Computed values

Calculations on Y+V co-substituted Hf0.5Zr0.5O2 with the tetragonal P42/nmc structure (cation-site fractions: 9.38% Y, 9.38% V) (cell and ions relaxed to zero stress, single Hf13Zr13Y3V3O64 SQS cell) with hybrid DFT (HSE06) (remark: the same calculation in r2SCAN+rVV10 missed its lab check; the tetragonal cell is distorted, and is tetragonal only on average) yield a mean static permittivity (at fixed strain) of 36.5, a lowest principal static permittivity (at fixed strain) of 24.6, a middle principal static permittivity (at fixed strain) of 38.3 and a highest principal static permittivity (at fixed strain) of 46.6.
Calculations on monoclinic HfO2, space group P21/c, with Ba on 3.12% and Ta on 6.25% of cation sites (cell and ions relaxed to zero stress, single Hf29Ta2BaO64 SQS cell) with DFT (LDA) yield a mean static permittivity (at fixed strain) of 18.6, a lowest principal static permittivity (at fixed strain) of 14.9, a middle principal static permittivity (at fixed strain) of 19.5 and a highest principal static permittivity (at fixed strain) of 21.3.